1. TaYN2 [Pnma, orthorhombic], (010) face, t_film = 6.4 Å: hybrid DFT (HSE06) (remark: doubtful: it includes the strain energy of another functional's geometry) surface energy σ 2.07 J m-2
2. Y2S3 [Pnma], (010) surface, 7.7 Å film: TASK CBM depth below vacuum 3.05 eV
3. Pt8Mg [I4/mmm, tetragonal]: hybrid DFT (HSE06) density of states N(E) averaged over approximately E_F ± 0.2 eV 0.696 states/eV per atom
4. johachidolite AlCaB3O7: DD-r2SCANH calculated widest band gap in the vicinity of the Fermi level 9.113 eV, calculated ε(lowest unoccupied) − ε(highest occupied) 9.113 eV
5. VHf5C2N4 [P3m1, trigonal], neutral C-site vacancy (next to 3 Hf and 3 V), 48-atom simulation cell: DFT (r2SCAN) (remark: doubtful: the cells may be in different spin or electronic states, so their differences needn't come from the stated change) density of states N(E) averaged over approximately E_F ± 0.4 eV 0.290 states/eV per atom
6. Co3AlSi5 [C2/c]: DFT (r2SCAN) shortest interatomic contact 2.282 Å
7. Mo6WTa2 [C2/m, monoclinic], (001) face, t_film = 9.8 Å: r2SCAN+SOC calculated bandgap energy 0.00 eV
8. Pd4La2GeAs3 [P-4m2, tetragonal], neutral interstitial As, pure-element reservoirs, 30-atom supercell: N12 (remark: doubtful: it includes the strain energy of another functional's geometry) formation enthalpy 1.69 eV